We ran PBEsol with the coupling to phonons on MoRu2Be (Fm-3m) and found that its electronic specific heat coefficient γ is 2.30 mJ/(mol K²). We ran r2SCAN+rVV10 on KNa2Bi (Pnma) and found that its ΔEf is -0.51 eV/atom. We ran r2SCAN+rVV10 on Cs3ScGe3Cl12 (R3m) and found that its low-frequency dielectric constant is 11.8. We ran r2SCAN on barium titanium oxide (P63/mmc) and found that its ΔEf is -3.38 eV/atom. Experimentally, BaTiO3 (P4mm) has a formation enthalpy of -1659.8 kJ/mol (298 K).